Computed values

reaction Ru(C6H6)* + O* → Ru* + cyclo[CH(O)CHCHCHCHCH]* on Ru(10-11); rev-vdW-DF2 (remark: this method puts whole depositions too far uphill); energy of reaction with all species adsorbed separately: 0.76 eV
formation of Mo(N(CH3)2)* and N(CH3)2* from Mo(N(CH3)2)2* on the Mo(110) slab; RPBE//rev-vdW-DF2 (remark: this method puts whole depositions too far uphill); energy of reaction with all species adsorbed separately: 0.60 eV
the reaction cyclo[C(CH3)CH2CH2CH2CH2]* → cyclo[C(CH3)CH2CH2CH2CH]* + H* on Si-terminated ZrSi2(021) (axes c < a < b); rev-vdW-DF2 (remark: not checked against measurements); energy of reaction with all species adsorbed separately: 0.02 eV
amorphous SiO2 with 4.1 OH per nm², reaction [C2F3O2]* + Ru(EtCp)2 → EtCp* + [C2F3O2]Ru(EtCp) (Ru(EtCp)2 = bis(ethylcyclopentadienyl)ruthenium) at a full inhibitor layer of CF3COOH (bound by CF3COOH + OH* → C2O2F3* + H2O; 3.4 per nm²), less one molecule per cell,, 1.45 nm² cell; r2SCAN+rVV10 (remark: not checked against measurements; one patch of a glass that a learned potential made; the separated products may be too high; the slab has a lower form); reaction energy between isolated reactants and isolated products: 2.80 eV